Task: estimate the scalar-relativistic r2SCAN result for an isolated pair of neutral Co and Br atoms (lowest electronic state found, spin-unrestricted).
Answer: number of unpaired electrons (nα − nβ) at r = 0.6 Å 0.00, number of unpaired electrons (nα − nβ) at r = 0.7 Å 0.00, number of unpaired electrons (nα − nβ) at r = 0.8 Å 0.00, number of unpaired electrons (nα − nβ) at r = 0.9 Å 0.00, number of unpaired electrons (nα − nβ) at r = 1 Å 2 and number of unpaired electrons (nα − nβ) at r = 1.1 Å 2

Task: estimate the rev-vdW-DF2 result for the reaction H2* + O* → OH* + H* on Al-terminated RuAl(100) (remark: not checked against measurements).
Answer: ΔE of reaction with adsorbates at infinite separation -0.41 eV

Q: What does RPBE//rev-vdW-DF2 give for SiH₂OCH(CH₂N(CH₃)₂)(CH₃)* on Ni-terminated δ-Ni₂Si(100) (b < a < c setting) (remark: the same calculation in rev-vdW-DF2 missed its lab check)?
A: The E_form relative to CH₄, NH₃, H₂O, SiH₄ and H₂ gases is 3.95 eV.

Task: estimate the optB88-vdW//rev-vdW-DF2 result for cyclo[C(CHCH2)CHCHCHCHCH] adsorbed on Ru(10-15) (remark: the same calculation in rev-vdW-DF2 missed its lab check on binding energies).
Answer: harmonic-oscillator adsorption free energy at 10 Pa, 200 °C -2.23 eV, harmonic-oscillator adsorption free energy at 10 Pa, 300 °C -1.93 eV and harmonic-oscillator adsorption free energy at 10 Pa, 400 °C -1.62 eV

Task: estimate the r2SCAN+rVV10 with HSE06 band edges result for C on the Se site in Ge₄Se₃S (P-1, #2) (ordered alloy phase, Wyckoff 2i, CN = 3 (Ge), d_avg = 2.57 Å, growth giving the lowest defect E_f, element-referenced chemical potentials C: 0 eV, Se: -0.48 eV) (remark: not checked against measurements).
Answer: ΔEf(q = 0) with the Fermi energy at the VBM 3.56 eV, ΔEf(q = -1) with the Fermi energy at the VBM 3.81 eV, ΔEf(q = -2) with the Fermi energy at the VBM 4.11 eV and defect formation energy at mid-gap 2.65 eV

Task: estimate the PBEsol on HSE06 geometries result for Cu on Zn's site next to a vacancy of O in wurtzite ZnO (P63mc) (charge +2, spin 1/2, about Cs symmetry, nucleus: Cu with 3 O at 1.85 to 1.89 Å, part of the defect and with the most spin).
Answer: spin-up minus spin-down electron count in the atom's Voronoi cell 0.523 electrons

Task: estimate the HSE06 ΔSCF result for the mean line of the regular O atoms inside the amorphous Al2O3 in a stack of amorphous Al₂O₃ on an amorphous InGaZnO₄ substrate (remark: one small model of the interface; the band offset between the layers probably has the wrong sign).
Answer: core-level shift (CLS) of O 1s from its mean binding energy at interior sites of the amorphous InGaZnO₄ 0.48 eV

Task: estimate the PBEsol ΔSCF on HSE06 geometries result for an In atom (bonded to 4 O at 2.09 to 2.36 Å and 1 In at 2.99 Å; 1.9 Å from the defect's centre; 3.5 Å into the amorphous InGa3Zn2O8 from the interface) at an O vacancy (charge 0; 4.1 Å into the amorphous InGa3Zn2O8 from the interface) in a stack of amorphous HfO₂ on an amorphous InGa₃Zn₂O₈ substrate (remark: atoms' shifts narrowly missed their lab check; one small model of the interface; includes a wider rearrangement of the stack).
Answer: In 3d CLS vs. mean BE inside defect-free a-InGa₃Zn₂O₈ -0.41 eV, initial-state term of the In 3d XPS chemical shift, measured from the mean peak position within the amorphous InGa₃Zn₂O₈ layer of the model without the defect 0.11 eV and core-hole screening part of the indium 3d XPS peak shift from the mean position inside the defect-free amorphous InGa₃Zn₂O₈ layer -0.52 eV

Q: What does DFT-r2SCAN give for Ge on the Si site in α-quartz SiO₂ (P3₂21, #154) (energetically preferred configuration in each charge state) (remark: not checked against measurements)?
A: The defect relaxation volume for q = 0 is 2.3 Å³, the rate of change of formation energy with (001) in-plane biaxial tensile strain at charge 0 is -7 meV/%, the strain sensitivity of the defect formation energy under [100] uniaxial tensile stress, signed minimum over orientations (q = 0) is -5 meV/% and the dE_f/dε for uniaxial stress ∥ [100] (ε > 0 in tension, q = 0, max. over orientations) is 2 meV/%.

Q: What does r2SCAN+rVV10 give for a 3-atom Cu cluster on bare bixbyite In2O3(111) (lowest total energy among the structures sampled, no cluster-surface reaction) (remark: this method missed its lab check)?
A: The per-atom dissociation energy of the supported cluster into isolated adatoms is 0.11 eV, the energy per atom above the bulk-metal reference is 1.17 eV and the mean adsorption energy per atom relative to free atoms (positive = exothermic) is 2.96 eV.

Task: estimate the r2SCAN on r2SCAN+rVV10 geometries result for a freestanding (110)-oriented nonpolar Pbcn ZrO₂ thin film with a thickness of 4 cation layers (top and bottom surfaces each with 3 H₂O added per 39 Å², Miller indices of the 5.0 × 5.6 × 5.2 Å cell) (remark: the same calculation in r2SCAN+rVV10 missed its lab check; the Pbcn crystal isn't quite a minimum; it may have no barrier to the lower form; only metastable).
Answer: surface energy per unit area (mean of both faces, relative to the crystal and free H2O at 0 K) -0.33 J m⁻² and E_ads per H₂O on the clean slab (negative if exothermic) -1.476 eV

Task: estimate the r2SCAN+rVV10//rev-vdW-DF2 result for the reaction Mo(PhEt)2* + O* → Mo(cyclo[C(CHCH3)CHCHCHCHCH])(PhEt)* + OH* on Mo(110) (PhEt: ethylbenzene) (remark: this method puts whole depositions too far uphill).
Answer: ΔE of reaction with adsorbates at infinite separation -2.69 eV

Task: estimate the r2SCAN-D4//ωB97X-D3(BJ) result for the electron-induced dipolar dissociation of gaseous BH₃(AsH₃) into H⁻ and BH₂(AsH₃)⁺ (remark: not checked against measurements).
Answer: thermochemical onset at 0 K 9.95 eV

Q: What does PBE0-D3(BJ)/SMD//B3LYP-D4 give for the aqueous cleavage of the Si-O bond of Si(OH)-O at a corner of the cage Si4O6, whose other corners bear H (a cluster model of SiO2) by water (in neat water with 3 additional explicit waters, associative route) (remark: this method missed its lab check; the change with temperature is unreliable)?
A: The log10 of the Eyring rate constant per bond (s⁻¹) in pure water at 80 °C is 2.8 and the log10 of the Eyring rate constant per bond (s⁻¹) in pure water at 160 °C is 2.9.

Q: What does HSE06 on r2SCAN+rVV10 geometries give for wurtzite GaN with Zn on 33.3% of the cation sites and Ta on 16.7% of the cation sites (stress-free, one quasi-random Ga24Zn16Ta8N48 cell) (remark: this method missed its lab check)?
A: The theoretical bandgap energy (counting any defect levels) is 2.07 eV.

Task: estimate the ωB97M-V/C-PCM//B3LYP-D4 with no outer waters result for the aqueous equilibrium [B(OH)3] + C2H5NO2 ⇌ [B(C2H4NO2)(OH)2] + H2O (ligand, in any protonation state: glycinate) (remark: not checked against measurements, and ωB97M-V/SMD's mean absolute error on binding constants is 8.1 log units).
Answer: base-10 logarithm of the equilibrium constant at 25 °C 0.6